When a neutral S vacancy (site 2 of 3) in a sheet of MnNb2S6 (27-atom cell) is calculated with r²SCAN (remark: not the ground state; doubtful), the work function is 5.67 eV.